| compound | space group | system | theory | remark | result |
|---|---|---|---|---|---|
| monoclinic HfO₂ | - | substitutional Ti on the Hf site, overall spin moment 1 μB when the defect charge is +1, 0 μB when it is 0 | HSE06 + one-dimensional multiphonon theory | the host also self-traps holes; from an extrapolated curve; near or past the s-wave limit, so it only shows fast capture; such values missed their lab check badly, and real capture can be far faster | direct multiphonon capture cross-section at 300 K (hole capture at charge 0) 6e-16 cm²; direct multiphonon capture cross-section at 150 K (hole capture at charge 0) 7.8e-17 cm²; direct multiphonon capture cross-section at 450 K (hole capture at charge 0) 1.6e-15 cm²; direct multiphonon capture coefficient at 300 K (hole capture at charge 0) 4e-09 cm³/s; activation energy of the capture cross-section near 300 K (hole capture at charge 0) 0.07 eV |
| the aqueous cleavage of the Si-Si bond of Si(SiH3)2(OH)-SiH3 (a cluster model of silicon) by two HF | - | 3 further explicit waters, etchant at 1 mol/L, its parts already together, associative path | ωB97M-V/SMD//B3LYP-D4 | this method missed its lab check | electronic energy of the reactant complex relative to the separated reactants -31.7 kJ/mol; electronic energy of the first transition state relative to the separated reactants (Si-F forms and 3 H transfers) 10.0 kJ/mol; electronic energy of the first intermediate relative to the separated reactants (adduct) -1.2 kJ/mol; electronic energy of the second transition state relative to the separated reactants (Si-Si breaks) 44.2 kJ/mol; electronic energy of the second intermediate relative to the separated reactants (with the bond broken and a new group on the center) 42.0 kJ/mol; electronic energy of the third transition state relative to the separated reactants (2 H transfers) 44.7 kJ/mol |
| a-Ga₂O₃ with interstitial O | - | site where the 0 charge state forms a peroxide anion, each O coordinated to two Ga, at 1.93 and 1.96 Å for one O and 2.03 and 2.12 Å for the other | HSE06 (relaxed in HSE06) | a learned potential made the glass; not checked against measurements, and a related check on crystals missed; the RPA puts such levels lower in energy; one site in one model | transition level below conduction band (0/-2) 1.79 eV |
| tantalum nitride (TaN) | No. 189 | Cl in an interstitial position, alternative low-energy site, Cl kicks out a host N atom and occupies its site, coordinated by 5 Ta and 6 N, 0.16 Å from the nearest ideal N position, with host N displaced off-lattice | RPBE on rescaled r²SCAN geometries | not checked against measurements; the small cell strains the interstitial, raising its energy | relative energy (above r2SCAN's most stable site, which has Cl next to 5 Ta and 3 N, host N displaced off the lattice sites; without zero-point energy) 0.08 eV |
| aqueous oxidation of the Si-H bond of Si(NH2)3-H (a cluster model of hydrogen-rich nitride or polysilazane) by HO2⁻ | - | multistep oxidation in 1 M etchant with 3 extra explicit solvent waters | ωB97M-V/SMD//B3LYP-D4 | this method missed its lab check | Gibbs energy of the reactant complex relative to the separated reactants (25 °C) 17.0 kJ/mol; Gibbs energy of the first transition state relative to the separated reactants (Si-O forms, 25 °C) 39.2 kJ/mol; Gibbs energy of the intermediate relative to the separated reactants (adduct, 25 °C) 23.4 kJ/mol; Gibbs energy of the product complex relative to the separated reactants (25 °C) -435.2 kJ/mol |
| missing O atom with H added, near the boundary of amorphous Al₂O₃ on amorphous In₃GaZn₂O₈ | - | 0.4 angstroms inside the Al₂O₃ (amorphous) from interface 1 | HSE06 | one site in one model; a lower structure may be missing; the passivant doesn't stay bonded at the defect; includes a wider rearrangement of the stack; its depth differs with its charge; not checked against measurements | binding energy (positive if bound) relative to interstitial H 5.8 Å into the amorphous Al2O3 (Fermi level at the VBM of amorphous In3GaZn2O8) 0.16 eV; binding energy (positive if bound) relative to interstitial H 5.8 Å into the amorphous Al2O3 (Fermi level at mid-gap of amorphous In3GaZn2O8) 0.16 eV; binding energy (positive if bound) relative to interstitial H 5.8 Å into the amorphous Al2O3 (Fermi level at the CBM of amorphous In3GaZn2O8) 0.16 eV |
| Mg replacing Ga at the 180° (101̄0) DW in wurtzite-phase GaN | - | zigzag inversion domain boundary (IDB*), charge state q = -1, one defect per 99 Å² of wall, planar wall motion | HSE06 on r²SCAN+rVV10 geometries | not checked against measurements; uncorrected for its images' field, which can attract the wall | barrier for the wall to step through the defect (easier direction) 3.373 eV; barrier for the wall to step through the defect (harder direction) 3.565 eV; highest overall climb for the wall to pass the defect (easier direction) 3.545 eV; highest overall climb for the wall to pass the defect (harder direction) 3.565 eV |
| bare Si(100) slab with p(2×2) dimer buckling | - | reacted TiBr4 (split into Br3Ti (on Si) and Br (on Si)), surface coverage 0.85 nm⁻² | r²SCAN on r²SCAN+rVV10 geometries | other products may be lower | shift of the vacuum level by the adsorbate (relative to the adsorbate-free surface) 0.06 eV |
| polar orthorhombic (Pca21) HfO2 with La on 6.25% of the cation sites and Nb on 6.25% of the cation sites | - | stress-free, one quasi-random Hf28La2Nb2O64 cell | r²SCAN+rVV10 | - | volume per cation site 33.77 Å³; mean polar displacement of the anions from their fluorite sites 0.282 Å |
| reconstructed clean β-Si₃N₄(0001) surface after replacement of 2.7 N atoms per nm² with 3 Cl each | - | cell area 1.50 nm² | r²SCAN+rVV10 | a rebuilt layer, which a real surface needn't reach; from a provisional projection | mean ICOHP of the intact back bonds to N before the modification (surface Si bonded to 1 Cl of the added atoms) -7.54 eV; mean ICOHP of the intact back bonds to N after the modification (surface Si bonded to 1 Cl of the added atoms) -7.95 eV |
| gaseous BH2⁻ | - | triplet, anion of: boron dihydride | PBE0-D3(BJ)//ωB97X-D3(BJ) | a ground state's spin is unsure | electronic energy of the singlet relative to the triplet 0.16 eV |
| amorphous In-Ga-Zn oxide (In:Ga:Zn = 1:1:4) | - | O atom (neighbours Ga at 1.82 Å (which has 4 O), Zn at 1.98 Å (4 O), Zn at 1.99 Å (4 O); 2.93 Å from the defect) at an O vacancy holding one H (charge -1; as H on metal; the missing O was bonded to 1 In, 1 Ga and 2 Zn; nearest metals Zn at 1.6 Å, In at 1.6 Å, Zn at 2.1 Å, Zn at 2.4 Å and Ga at 2.9 Å) | r²SCAN ΔSCF | not checked against measurements; a learned potential made the glass; it may ionize in a larger cell; metals trap two of the electrons, and in HSE06 such forms are almost never as stable as charge +1; without the cell's charged background, about 0.2 eV higher per unit of positive charge | core-level O 1s binding-energy shift (relative to its element's mean in the defect-free film) 0.19 eV |
| gas-phase dissociation Ir(EtCp)(cod) → Ir(EtCp) + cod | - | cod: 1,5-cyclooctadiene | ωB97M-V//ωB97X-D3(BJ) | not checked against measurements | bond dissociation energy at 0 K 5.20 eV |
| an isolated pair of neutral Mg and Ba atoms | - | lowest electronic state found | scalar-relativistic r²SCAN | - | highest occupied orbital energy (3 Å apart) -2.88 eV; highest occupied orbital energy (3.25 Å apart) -2.70 eV; highest occupied orbital energy (3.5 Å apart) -2.93 eV |
| e + BOBr → Br + BO+ + 2e (dissociative ionization, gas phase) | - | - | ωB97M-V//ωB97X-D3(BJ) | not checked against measurements | thermochemical threshold energy at 0 K 17.39 eV |
| low-density amorphous InGaZnO₄ (4.75 g/cm³) | - | O atom (bonded to 1 In, 2 Ga and 1 Zn; to 1 In and 2 Ga without the defect; 2.77 Å from the defect) at an O vacancy holding two H (charge +2; as one H on metal and a hydroxyl; the missing O was bonded to 2 In, 1 Ga and 1 Zn; nearest metals Zn at 2.0 Å, Ga at 2.1 Å, In at 2.6 Å, In at 2.7 Å and Ga at 3.3 Å) | r2SCAN | not checked against measurements; a learned potential made the glass; without the cell's charged background, about 0.2 eV higher per unit of positive charge; with the core hole its sign may differ | initial-state O 1s binding-energy shift (relative to its element's mean in the defect-free film) 0.40 eV; initial-state O 1s binding-energy shift (relative to the same atom without the defect) 0.34 eV |
| interstitial fluorine in amorphous indium gallium zinc oxide (In:Ga:Zn = 1:3:6) | - | fluoride site at q = -1, bond lengths F–Ga 1.95 Å, F–Zn 2.21 and 2.33 Å, Fermi level at the CBM, relative to ½F₂ | HSE06 | a learned potential made the glass; not checked against measurements; one site in one model | formation energy (charge -1) -3.47 eV |
| e + AlH₂I → I + AlH₂+ + 2e (dissociative ionization, gas phase) | - | - | ωB97M-V//ωB97X-D3(BJ) | not checked against measurements | thermochemical threshold energy at 0 K 10.58 eV |
| amorphous TiO2 with 4.1 OH per nm² | - | H2 adsorbed on a full inhibitor layer of bis(dimethylamino)dimethylsilane (bound by SiMe2(NMe2)2 + H* → SiC4H12N* + C2H7N; 2.0 per nm²), 1.46 nm² cell, gas at 10 Pa | transition-state theory on r²SCAN+rVV10 | this method missed its lab check on layers' densities and losses; one patch of a glass that a learned potential made | log10 of the equilibrium fractional coverage by the intact molecule, ignoring reactions (250 °C) -8.6 |
| a-In-Zn-O (cation ratio In:Zn = 5:1) | - | Zn atom (neighbours O at 1.96, 2.02 and 2.08 Å; H at 1.68 Å; nearest metal Zn at 2.79 Å; 1.68 Å from the defect) at an O vacancy holding one H (charge +1; as H on metal; the missing O was bonded to 4 In and 1 Zn; nearest metals Zn at 1.9 Å, In at 2.4 Å, In at 2.6 Å, In at 2.8 Å and In at 2.8 Å) | r²SCAN ΔSCF | not checked against measurements; a learned potential made the glass; without the cell's charged background, about 0.2 eV higher per unit of positive charge | core-level Zn 2p binding-energy shift (relative to its element's mean in the defect-free film) 0.53 eV |
| θ-Al₂O₃ | - | Na hopping between interstitial positions, path: the lowest for long-range travel along one line, charge +1 | r2SCAN | a rival form or path lies close; not checked against measurements | migration volume (positive if pressure raises the barrier) 1.0 Å³; slope of the migration barrier with tensile biaxial strain in the (001) plane 3 meV/%; slope of the migration barrier with tensile strain under uniaxial stress along [100] 30 meV/% |
| bare TiN(100) | - | reaction [CH3O]* + Ru(EtCp)(dmpd) → dmpd* + [CH3O]Ru(EtCp) (Ru(EtCp)(dmpd) = (2,4-dimethylpentadienyl)(ethylcyclopentadienyl)ruthenium) at a full inhibitor layer of trimethoxy(propyl)silane (bound by Si(nPr)(OMe)3 → SiC5H13O2* + CH3O*; 1.7 per nm²), less one molecule per cell,, 1.78 nm² cell | optB88-vdW//r²SCAN+rVV10 | not checked against measurements | reaction energy (from the separated reactants to the separated products) 1.76 eV |
| loss of neutral OH on electron ionization of gas-phase Ca(OH) to leave Ca⁺ and 2 free electrons | - | - | PBE0-D3(BJ)//ωB97X-D3(BJ) | not checked against measurements | thermochemical threshold energy at 0 K 10.10 eV |
| O-transfer step from adsorbed CO₂ to the Co(0001) surface, CO₂* → CO* + O* | - | - | harmonic transition-state theory on r²SCAN+rVV10//rev-vdW-DF2 | the same calculation in rev-vdW-DF2 missed its lab check on barriers | log10 of the forward rate constant in s⁻¹ (200 °C) 10.8; log10 of the forward rate constant in s⁻¹ (300 °C) 10.8; log10 of the forward rate constant in s⁻¹ (400 °C) 10.8; log10 of the backward rate constant in s⁻¹ (300 °C, per site at unit coverages) 2.8; log10 of the reaction probability per collision from the gas (300 °C) -1.2 |
| Nb-segregated Mo(110)/TiN(001) coincidence interface | - | lowest-energy site, one solute atom per 0.84 nm², 12:10 surface unit cell match, twist angle 26.2°, TiN strain -1.9% and -4.1% | r2SCAN | an idealized interface, with no sites tried inside the TiN | shortest Nb-N distance from the solute 2.25 Å; shortest Nb-Mo distance from the solute 2.59 Å; shortest Nb-Ti distance from the solute 2.84 Å; Bader charge of the Nb solute 0.72 e; Voronoi volume of the Nb solute 17.3 Å³ |
| M-phase (P21/c) ZrO₂ (100) film with 6 layers of metal ions and vacuum on both sides | - | peroxo groups on both surfaces from 1 additional O per 28 Å² on each | one-shot HSE06 on r²SCAN+rVV10 orbitals and geometries | this method missed its lab check; the k-mesh can miss a band edge | ionisation energy (from the bulk band edge, mean of both faces) 8.62 eV |
| zircon-type HfSiO₄ | - | substitutional C on the Si site | r2SCAN | - | Bader charge of the C atom (defect charge 0) 2.04 e; Bader charge of the C atom (defect charge -2) 0.90 e |
| O out-diffusion at Si-terminated TaSi₂(101̄2) | - | 4.9 O/nm² adlayer (5 per cell), initial state: weakest-bound atom at its most stable site up to 2.15 Å deep, final state: at its most stable surface site, others adsorbed throughout | RPBE + harmonic transition-state theory on rescaled rev-vdW-DF2 geometries and vibrations | not checked against measurements; the saddle leads to a state with a displaced host atom | log10 of the rate constant in s⁻¹ (200 °C) 7.6; log10 of the rate constant in s⁻¹ (300 °C) 8.6; log10 of the rate constant in s⁻¹ (400 °C) 9.3 |
| the gas-phase dissociation CF2=CFCH=CH2⁺ → CF2CFCHCH⁺ (rearranged) + H | - | parent molecule: 1,1,2-trifluoro-1,3-butadiene | ωB97M-V//ωB97X-D3(BJ) | not checked against measurements | dissociation energy at 0 K 3.12 eV |
| Si on the Mo site at the coincidence interface between tetragonal MoSi₂(110) and N-terminated TaN(0001) in the WC structure | - | Γ = 1/0.71 nm⁻² (antisite atoms), 4:9 surface-cell registry, azimuthal rotation 0.1°, TaN strained 2.8% and 2.5% | r2SCAN | this method missed its lab check; an idealized interface, with no sites tried inside the TaN; the host has moments that may be an artifact; the fracture surfaces are metastable | Rice-Wang change in the work of separation per antisite atom (negative if embrittling) (antisite atom on the TaN fracture surface) -2.55 eV; change in the work of separation per area (antisite atom on the TaN fracture surface) -0.58 J/m² |
| borophosphosilicate glass with a 3:2:14 molar ratio of boron to phosphorus to silicon (model composition Si₂₈B₆P₄O₇₅) | - | one HF molecule, single-cell bottleneck in a ring containing 6 silicon, 1 boron and 7 oxygen atoms, center-to-nearest-atom distance 1.99 Å in the pristine glass, closest approach 1.60 Å between H and O | transition-state theory on r²SCAN+rVV10 | not checked against measurements; the glass is a bond-switching model; may hold only below about 10^1 Pa; for the intact gas, which may also react with the glass; uncertain by an order of magnitude or more; a real film may be far more permeable | log10 of the permeability in mol/(m s Pa) (that cell's, dilute gas, 25 °C) -20.1 |
| gaseous SiClBr2I | - | name: dibromochloroiodosilane | ωB97X-D3(BJ) | - | Hirshfeld charge on the Si atom 0.25 e; Hirshfeld charge on the Cl atom -0.09 e; Hirshfeld charge on each Br atom -0.07 e; Hirshfeld charge on the I atom -0.03 e |